DFT results

Formula & Case & Theory & Result \\
\hline
intermediate in the aqueous cleavage of the Si-Si bond of SiF3-Si(SiH3)(GeH3)2 (a cluster model of SiGe) by water & 3 further explicit waters, in pure water, associative path; at this point: adduct & B3LYP-D4/C-PCM & Si–Si_LG distance (LG: leaving group) 2.346 Å; Si–O bond distance (new bond) 1.695 Å; bond angle between the newly attached and departing groups 124 degrees \\
first transition state in the aqueous cleavage of the Si-Si bond of Si(SiH3)(OH)2-SiH3 (a cluster model of silicon) by water & 4 further explicit waters, in pure water, direct path with no adduct; at this point: Si-O forms, Si-Si breaks and H transfer & B3LYP-D4/C-PCM & Si–Si_LG distance (LG: leaving group) 3.134 Å; modulus of the imaginary frequency ωi 80 cm⁻¹; length of the partially formed Si-O bond 1.707 Å; attack angle relative to the bond to the leaving group 177 degrees \\
Si-Si bond oxidation intermediate of Si(OH)3-SiH2F (cluster model of Si) with HO2⁻ in aqueous solution & 3 further explicit waters, etchant at 1 mol/L, multistep oxidation; at this point: with the bond whole & B3LYP-D4/C-PCM & Si–Si_LG distance (LG: leaving group) 2.352 Å \\
first intermediate in the aqueous cleavage of the Si-Si bond of SiH(OSiH3)2-SiH3 (a cluster model of silicon's native oxide) by OH⁻ with N(CH3)4⁺ & 3 further explicit waters, etchant at 1 mol/L, its parts already together, associative path; at this point: adduct & B3LYP-D4/C-PCM & Si–Si_LG distance (LG: leaving group) 2.353 Å \\
first intermediate in the aqueous cleavage of the Si-Si bond of SiH(SiH3)(OH)-SiH3 (a cluster model of silicon) by HF with H3O⁺ & 3 further explicit waters, etchant at 1 mol/L, its parts already together, associative path; at this point: adduct & B3LYP-D4/C-PCM & Si–Si_LG distance (LG: leaving group) 2.349 Å; Si–F bond distance (new bond) 1.896 Å; bond angle between the newly attached and departing groups 91 degrees \\
third transition state in the aqueous cleavage of the Si-Si bond of SiH(OSiH3)(SiH3)-SiH3 (a cluster model of silicon's native oxide) by NH2O⁻ & 3 further explicit waters, etchant at 1 mol/L, associative path; at this point: H transfer & B3LYP-D4/C-PCM & Si–Si_LG distance (LG: leaving group) 4.357 Å; modulus of the imaginary frequency ωi 1297 cm⁻¹ \\
first intermediate in the aqueous cleavage of the Si-Si bond of Si(SiH3)3-SiH3 (a cluster model of silicon) by water (helped by H3PO4) & 3 further explicit waters, etchant at 1 mol/L, associative path; at this point: adduct & B3LYP-D4/C-PCM & Si–Si_LG distance (LG: leaving group) 2.828 Å; Si–O bond distance (new bond) 1.807 Å; bond angle between the newly attached and departing groups 177 degrees \\
first transition state in the aqueous cleavage of the Si-Si bond of Si(OH)-Si at a corner of a ten-atom cage cut from silicon and capped with H, as on a (111) face (a cluster model of silicon) by water (helped by NH3) & 3 further explicit waters, etchant at 1 mol/L, direct path with no adduct; at this point: Si-O forms, Si-Si breaks and H transfer & B3LYP-D4/C-PCM & Si–Si_LG distance (LG: leaving group) 2.495 Å; modulus of the imaginary frequency ωi 729 cm⁻¹; length of the partially formed Si-O bond 1.962 Å; attack angle relative to the bond to the leaving group 175 degrees \\
intermediate in the aqueous cleavage of the Si-Si bond of SiH2(SiH3)-SiH3 (a cluster model of silicon) by HF & 6 further explicit waters, etchant at 1 mol/L, associative path; at this point: adduct & B3LYP-D4/C-PCM & Si–Si_LG distance (LG: leaving group) 2.470 Å; Si–F bond distance (new bond) 1.879 Å; bond angle between the newly attached and departing groups 176 degrees \\
second intermediate in the aqueous cleavage of the Si-Si bond of Si(SiH3)(SnH3)(OH)-SiH3 (a cluster model of SiGeSn) by HF2⁻ & 3 further explicit waters, etchant at 1 mol/L, associative path; at this point: with the bond broken and a new group on the center & B3LYP-D4/C-PCM & Si–Si_LG distance (LG: leaving group) 4.129 Å; Si–F bond distance (new bond) 1.649 Å; bond angle between the newly attached and departing groups 165 degrees \\
fourth intermediate in the aqueous cleavage of the Si-Si bond of SiH2(NH2)-SiH3 (a cluster model of silicon-rich nitride) by F⁻ & 3 further explicit waters, etchant at 1 mol/L, associative path; at this point: with the bond broken and a new group on the center & B3LYP-D4/C-PCM & Si–Si_LG distance (LG: leaving group) 4.460 Å \\
third TS in breaking the Si-Si bond of the silicon model cluster SiH2(SiH3)-SiH3 with OH⁻ ions in water & no further explicit waters, etchant at 1 mol/L, associative path; at this point: H transfer & B3LYP-D4/C-PCM & Si–Si_LG distance (LG: leaving group) 4.022 Å; modulus of the imaginary frequency ωi 1180 cm⁻¹ \\
the second transition state in the aqueous cleavage of the Si-Si bond of SiF3-SiF3 (a cluster model of silicon) by HF2⁻ & 3 further explicit waters, etchant at 1 mol/L, associative path; at this point: Si-F forms and 2 H transfers & B3LYP-D4/C-PCM & Si–Si_LG distance (LG: leaving group) 2.336 Å; modulus of the imaginary frequency ωi 75 cm⁻¹; length of the partially formed Si-F bond 2.474 Å; attack angle relative to the bond to the leaving group 69 degrees \\
second transition state in the aqueous cleavage of the Si-Si bond of SiH2(OH)-SiH3 (a cluster model of silicon) by F⁻ with NH4⁺ & 3 further explicit waters, etchant at 1 mol/L, its parts already together, associative path; at this point: Si-Si breaks & B3LYP-D4/C-PCM & Si–Si_LG distance (LG: leaving group) 3.155 Å; modulus of the imaginary frequency ωi 63 cm⁻¹ \\
second transition state in the aqueous oxidation of the Si-Si bond of SiH3-SiH3 (a cluster model of silicon) by HO2⁻ & 6 further explicit waters, etchant at 1 mol/L, multistep oxidation; at this point: Si-O forms, Si-Si breaks and O-O breaks & B3LYP-D4/C-PCM & Si–Si_LG distance (LG: leaving group) 2.466 Å; modulus of the imaginary frequency ωi 559 cm⁻¹; length of the partially formed Si-O bond 2.561 Å; attack angle relative to the bond to the leaving group 41 degrees \\
TS1 for OH⁻-induced cleavage of the Si-Si bond of the Si cluster model Si(SiH3)2(OH)-SiH3 in water & 2 further explicit waters, etchant at 1 mol/L, associative path; at this point: Si-O forms and H transfer & B3LYP-D4/C-PCM & Si–Si_LG distance (LG: leaving group) 2.344 Å; modulus of the imaginary frequency ωi 76 cm⁻¹; length of the partially formed Si-O bond 2.510 Å; attack angle relative to the bond to the leaving group 78 degrees \\